- ZrSnSe4 [P-3m1], (01-14) surface: r2SCAN+rVV10 surface energy σ 0.45 J/m^2
- Sc5CuIn3 [P63/mcm], (21-32) surface: r2SCAN+rVV10 surface energy σ 1.47 J/m^2
- monoclinic LiCdInSe₃ [Cm, #8]: G₀W₀@r2SCAN (with r2SCAN's spin-orbit coupling added) calculated Eg^dir (G0W0+SOC) 2.37 eV, calculated offset of the smallest direct gap above the band gap in G0W0 with SOC 0.00 eV
- cubic BaSrInSbO₆ [F-43m, #216]: G₀W₀@r2SCAN calculated G0W0 band gap 3.56 eV